KZr2Te4 (space group R-3m, No. 166)
functional: r2SCAN+rVV10
average volume per atom: 31 Å^3/atom